Computed values

Crystal; System; Functional; Remark; C_Q(⁶⁷Zn) [MHz]
amorphous InGaZnO4 of low density (4.75 g/cm³); Zn atom (bonded to 3 O at 1.86 to 1.96 Å), defect-free, quenched sample 4; LAK on r2SCAN geometries; "such values missed their lab check; a learned potential made the glass"; 50.4
amorphous In-Zn oxide (In:Zn = 1:1); "Zn atom (bonded to 4 O and 1 H; to 4 O without the defect; 2.17 Å from the defect) at an O vacancy holding one H (charge +1; as H on metal; the missing O was bonded to 1 In and 3 Zn; nearest metals Zn at 1.9 Å, Zn at 2.0 Å, Zn at 2.2 Å, In at 2.4 Å and Zn at 3.0 Å)"; LAK on r2SCAN geometries; "such values missed their lab check; a learned potential made the glass"; -13.8